DFT results

Within DFT-r2SCAN, Ag2SnBiTe4 [P2/m, #10] is found to have a lattice parameter a of 7.449 angstrom, a lattice constant b of 4.339 angstrom and a lattice constant c of 7.550 angstrom.
Within DFT-r2SCAN, HgZnSTe [P-4m2, #115] is found to have a lattice parameter a of 4.235 angstrom and a lattice constant c of 12.07 angstrom.
LiHg2GaTe4 [I-42m, #121] was studied in DFT-PBEsol, where its lattice parameter a equals 6.433 angstrom, its lattice constant c equals 12.34 angstrom, its mass per unit volume equals 6.425 g/cc, its ⟨dNN⟩ equals 2.690 angstrom and its mean bond length at the Hg site for 4-fold coordination equals 2.814 angstrom.
Within DFT-r2SCAN, MoGa3 [P42/mnm, #136] is found to have a lattice parameter a of 6.483 angstrom and a lattice constant c of 7.374 angstrom.
Rh_Ru in Y3RuO7 [C2221, #20] (1 in 4) was studied in DFT-r2SCAN (remark: not the ground state), where its lattice parameter a equals 7.422 angstrom, its lattice constant b equals 10.41 angstrom, its lattice constant c equals 7.352 angstrom, its average nearest-neighbor distance at the 6-coordinate dopant site equals 1.960 angstrom and its ΔV_atom/V_atom equals -0.009 %.
Ge_Hg in cinnabar-type HgSe (1 in 12) was studied in r2SCAN+rVV10, where its lattice parameter a equals 4.187 angstrom, its lattice constant c equals 9.906 angstrom, its average nearest-neighbor distance at the 2-coordinate dopant site equals 2.654 angstrom and its ΔV_atom/V_atom equals -1.837 %.
Within DFT-r2SCAN, ScAgSnS4 [Imma, #74] is found to have a lattice parameter a of 7.579 angstrom, a lattice constant b of 7.639 angstrom and a lattice constant c of 10.77 angstrom.
Within r2SCAN+D3(BJ), Zr2TiSnTe8 [P2/m, #10] is found to have a lattice parameter a of 6.617 angstrom, a lattice constant b of 8.030 angstrom, a lattice constant c of 6.933 angstrom, a mass per unit volume of 6.176 g/cc, a ⟨dNN⟩ of 2.832 angstrom and a β (conventional cell) of 90.56 deg.